Formula; System; Method; Remark; Ground-state Bader charge of Hf [e]; net Bader charge of the core-ionized hafnium atom, core-hole charge included [e]; Range of initial-state Hf 4f7/2 core-level shifts among like atoms (max − min) [eV]
OH-terminated m-HfO2(-111) (terminal OH: 2.3 nm⁻², bridging OH: 2.3 nm⁻²); "surface Hf atom (bonded to 6 O, and to O of the adsorbate; 1.6 Å below the adsorbate-free surface's top heavy atom; one of 3 alike) beside intact adsorbed W(CO)6, coverage 0.76 per nm²"; r2SCAN on r2SCAN+rVV10 geometries; a bond of the surface opens; 2.66; 2.78; 0.14